| Crystal | System | Method | Remark | Result |
|---|---|---|---|---|
| β-silicon nitride | Pt_Si center, q = -2 | r²SCAN | such values missed their lab check; the ground state's spin is unsure | initial-state shift in N 1s core-electron binding energy (ΔCEBE) from its perfect-crystal value, for a single atom 3.2 Å from the defect center -0.84 eV; initial-state shift in N 1s core-electron binding energy (ΔCEBE) from its perfect-crystal value, for a single atom 3.3 Å from the defect center -0.90 eV |
| 2H-aluminum nitride | Hf_Al–N_i, q = 0 | r²SCAN | such values missed their lab check | initial-state shift in N 1s core-electron binding energy (ΔCEBE) from its perfect-crystal value, for a single atom 1.0 Å from the defect center 0.24 eV; initial-state shift in N 1s core-electron binding energy (ΔCEBE) from its perfect-crystal value, for a single atom 1.5 Å from the defect center 0.24 eV; initial-state shift in N 1s core-electron binding energy (ΔCEBE) from its perfect-crystal value, for a single atom 2.3 Å from the defect center -0.12 eV; initial-state shift in N 1s core-electron binding energy (ΔCEBE) from its perfect-crystal value, for a single atom 2.4 Å from the defect center 0.14 eV; initial-state shift in N 1s core-electron binding energy (ΔCEBE) from its perfect-crystal value, for a single atom 2.8 Å from the defect center -0.12 eV; initial-state N 1s BE shift vs. pristine bulk (one atom at 3.1 Å from the defect center, lower-valued of 2 distinct environments there) -0.38 eV |